DFT (r2SCAN) predicts that Ba₃FeTa₂O₉ (space group P-3m1, trigonal) (+3% biaxial strain in the (0001) plane, other dimensions held) (remark: doubtful: the run may have ended in a false, metastable or unconverged electronic or spin state) has a density of states within about 0.4 eV of the Fermi energy of 0.235 states/eV per atom and a spin polarization around the Fermi energy of -100 %.
SCAN predicts that In₃Se₃S (space group R-3m, rhombohedral) has a density of states within about 0.4 eV of the Fermi energy of 0.321 states/eV per atom.
DFT (r2SCAN) predicts that InGeBi (space group Pnma, orthorhombic) (on the lattice of InSnBi) has a density of states within about 0.4 eV of the Fermi energy of 0.451 states/eV per atom.
DFT (r2SCAN) predicts that Cd4La3CePd8 (space group R-3m) has a density of states within about 0.4 eV of the Fermi energy of 1.222 states/eV per atom.